crystal	case	method	remark	segregation-induced change in GB specific resistance [fΩ m²]	RA product [fΩ m²]	R̄ [%]	area-normalized Landauer conductance [×10¹⁵ S/m²]
W_Al at the Σ5(210)[001] STGB in NiAl (CsCl structure)	with 1.36 solute atoms per square nanometre	LAK + Landauer transport	the same calculation in r2SCAN missed its lab check on pure metals' clean boundaries; may not be converged	0.231	1.08	52.3	0.4834
Ti substituting for Si at the Σ5 (310)[001] symmetric tilt grain boundary in fluorite CoSi2	1.12 solute atoms per nm²	LAK + Landauer transport	the same calculation in r2SCAN missed its lab check on pure metals' clean boundaries; a lower structure may exist; may not be converged	0.24	2.71	68.1	0.2512
Mn_Si substitutional defect at the (101) twin boundary of MnP-type NiSi	with 0.99 solute atoms per square nanometre	PBEsol + Landauer transport	the same calculation in r2SCAN missed its lab check on pure metals' clean boundaries; a lower structure may exist; what a magnetic solute adds depends strongly on the functional; may not be converged	0.44	2.04	56.4	0.2759
C impurity in a Σ3 [1-10](112) symmetric tilt boundary of FCC Ir	at interstitial sites, 2.76 atoms nm⁻² of solute	PBEsol + Landauer transport	the same calculation in r2SCAN missed its lab check on pure metals' clean boundaries; may not be converged	-0.024	0.539	52.0	0.9655
Mg impurity in a Σ3 [1-10](112) symmetric tilt boundary of FCC Rh	replacing Rh, 5.65 solute atoms per nm²	r2SCAN + Landauer transport	this method missed its lab check on pure metals' clean boundaries; the solute changed the boundary's structure; may not be converged	0.243	0.610	58.5	0.9594
N impurity at the bcc W Σ9 (114)[1-10] symmetric tilt GB	at interstitial sites, 1.17 atoms nm⁻² of solute	LAK + Landauer transport	the same calculation in r2SCAN missed its lab check on pure metals' clean boundaries; may not be converged	-0.010	1.54	54.1	0.3520
Al substituting for Si at the (131) twin boundary in C54 TiSi2	2.74 solute atoms per nm², with a the shortest axis and c the longest	r2SCAN + Landauer transport	this method missed its lab check on pure metals' clean boundaries; may not be converged	-0.37	1.57	49.5	0.3152
Ta substituting for Al at the Σ5 (310)[001] symmetric tilt grain boundary in L12 Al₃Sc	with 1.89 solute atoms per square nanometre	r2SCAN + Landauer transport	this method missed its lab check on pure metals' clean boundaries; may not be converged	0.050	1.84	51.6	0.2801